DFT results

| compound | symmetry | case | theory | remark | result |
|---|---|---|---|---|---|
| ordered Hg0.6Zn0.4Se | #8 | silver-on-mercury substitution (site 2 of 3), 1-in-9 replacement | MS-B86bl | doubtful: the moment doesn't fit the electron count, so bands are partly filled on this k-mesh | net spin magnetic moment per cell 0.555 μB; maximum site-projected spin moment 0.063 μB |
| LaBiO2Te | I4mm | neutral La vacancy, 25-atom cell | DFT-PBEsol | doubtful | net spin magnetic moment per cell 0.120 μB |
| LaY3O6 | R3 | Hf substituting for La, 1 in 4 | r2SCAN-L | - | net spin magnetic moment per cell 0.999 μB; maximum site-projected spin moment 0.361 μB |
| beta-TeO3 | - | platinum-on-tellurium substitution, 1-in-8 replacement | sX-LDA | - | net spin magnetic moment per cell 2 μB |
| In2Al3P5 | Cm | neutral P vacancy (site 3 of 5), 30-atom cell | DFT-r2SCAN | - | net spin magnetic moment per cell 0.999 μB; maximum site-projected spin moment 0.117 μB |
| Rb2Na2ThO4 (rubidium sodium thorium oxide) | #12 | lead-on-sodium substitution, 1-in-6 replacement | r2SCAN+rVV10 | - | net spin magnetic moment per cell 1 μB; maximum site-projected spin moment 0.026 μB |
| orthorhombic perovskite KMnF3 | #62 | iron-on-manganese substitution, 1-in-8 replacement | r2SCAN+rVV10 | not the ground state | net spin magnetic moment per cell 39 μB; maximum site-projected spin moment 4.435 μB |
| Ca2AgO6I | #146 | palladium-on-silver substitution, 1-in-4 replacement | DFT-r2SCAN | - | net spin magnetic moment per cell 0.999 μB; maximum site-projected spin moment 0.773 μB |
| intermetallic W2Fe3Al2 | #160 | cobalt-on-iron substitution (site 3 of 3), 1-in-12 replacement | PBEsol+SOC | doubtful: the moment doesn't fit the electron count, so bands are partly filled on this k-mesh | net spin magnetic moment per cell 0.753 μB; maximum site-projected spin moment 0.521 μB; maximum on-site orbital magnetic moment (absolute value) 0.044 μB |
| Cs2V5O13 | I4mm | neutral Cs vacancy, 40-atom cell | DFT-PBEsol | - | net spin magnetic moment per cell 1 μB; maximum site-projected spin moment 0.238 μB |
| WZ InAs | - | chromium-on-indium substitution, 1-in-18 replacement | r2SCAN+rVV10 | - | net spin magnetic moment per cell 2.992 μB; maximum site-projected spin moment 3.194 μB |
| Cs2SeCl6 | Fm-3m | neutral Se interstitial, 36-atom cell | DFT-r2SCAN | doubtful | net spin magnetic moment per cell 0.250 μB; maximum site-projected spin moment 0.047 μB |
| AgCoF4 (silver cobalt fluoride) | #65 | iridium-on-cobalt substitution, 1-in-4 replacement | mTASK | not the ground state | net spin magnetic moment per cell 12 μB; maximum site-projected spin moment 3.247 μB |
| intermetallic Ti4RhCo | #123 | neutral antisite rhodium on the cobalt sublattice, 24-atom host supercell | DFT-r2SCAN | doubtful | net spin magnetic moment per cell 1.639 μB; maximum site-projected spin moment 1.246 μB |
| Al4NP3 | #160 | silicon-on-phosphorus substitution (site 3 of 3), 1-in-12 replacement | DFT (LDA) | doubtful: the moment doesn't fit the electron count, so bands are partly filled on this k-mesh | net spin magnetic moment per cell 0.628 μB; maximum site-projected spin moment 0.286 μB |
| CsCl-type ScCo | - | aluminum-on-cobalt substitution, 1-in-16 replacement | DFT (LDA) | doubtful: the moment doesn't fit the electron count, so bands are partly filled on this k-mesh | net spin magnetic moment per cell 0.546 μB; maximum site-projected spin moment 0.201 μB |